Crystal, Space group, System, Functional, Result
orthorhombic perovskite CaO3Ru, -, "wavelength: 633, thickness: 10", r²SCAN, CIE a* -4; CIE 1976 colour parameter b* -10; CIELAB chroma C*_ab 11; solar absorptance of a flat surface 67 %; light transmittance τ_v of a layer of thickness 10 nm under daylight illumination 70 %; hyperbolic bandwidth 0.00 eV
AuLi2Sn, F-43m, "wavelength: 633, thickness: 10", PBEsol, CIE a* 43; CIE 1976 colour parameter b* -20; CIELAB chroma C*_ab 47; solar absorptance of a flat surface 33 %; light transmittance τ_v of a layer of thickness 10 nm under daylight illumination 76 %; hyperbolic bandwidth 0.00 eV
AlB2, P6/mmm, "wavelength: 250, thickness: 10", PBEsol, CIE a* 3; CIE 1976 colour parameter b* 7; CIELAB chroma C*_ab 8; solar absorptance of a flat surface 25 %; light transmittance τ_v of a layer of thickness 10 nm under daylight illumination 56 %; hyperbolic bandwidth 0.15 eV
Hf3C2O, C2/m, -, r2SCAN+rVV10, "CIE a* 12; CIE 1976 colour parameter b* 25; smallest eigenvalue of the plasma frequency tensor 4.90 eV; E_p,mid/E_p,max of the three principal plasma energies 0.99; solar absorptance of a flat surface 40 %; light transmittance τ_v of a layer of thickness 10 nm under daylight illumination 57 %"
Hf4MgN5, I4/m, "wavelength: 633, thickness: 10", PBEsol, CIE a* -7; CIE 1976 colour parameter b* 47; CIELAB chroma C*_ab 47; solar absorptance of a flat surface 33 %; light transmittance τ_v of a layer of thickness 10 nm under daylight illumination 66 %; hyperbolic bandwidth 0.00 eV
Bi2K5Sb2, C2/m, "wavelength: 633, thickness: 10", r²SCAN, CIE a* 3; CIE 1976 colour parameter b* -6; CIELAB chroma C*_ab 6; solar absorptance of a flat surface 74 %; light transmittance τ_v of a layer of thickness 10 nm under daylight illumination 53 %; hyperbolic bandwidth 0.22 eV
BaNaNb2O6, P4/mmm, "wavelength: 633, thickness: 10", r²SCAN, CIE a* -1; CIE 1976 colour parameter b* -25; CIELAB chroma C*_ab 25; solar absorptance of a flat surface 53 %; light transmittance τ_v of a layer of thickness 10 nm under daylight illumination 98 %; hyperbolic bandwidth 0.00 eV
NbMoTe4, P-6m2, "wavelength: 3540, thickness: 10", r²SCAN, CIE a* -3; CIE 1976 colour parameter b* 2; CIELAB chroma C*_ab 4; solar absorptance of a flat surface 59 %; light transmittance τ_v of a layer of thickness 10 nm under daylight illumination 27 %; hyperbolic bandwidth 0.03 eV
LiTe4Y3, I4/mmm, "wavelength: 633, thickness: 10", PBEsol, CIE a* 1; CIE 1976 colour parameter b* -9; CIELAB chroma C*_ab 9; solar absorptance of a flat surface 62 %; light transmittance τ_v of a layer of thickness 10 nm under daylight illumination 64 %; hyperbolic bandwidth 0.19 eV